formula, symmetry, system, functional, remark, defect formation energy [eV]
lanthanum chromium oxide (LaCrO3), R-3c, "Li_i[0] center, supercell size: 30 atoms, reference: pure elements", vdW-DF, doubtful: it includes the strain energy of another functional's geometry, 3.00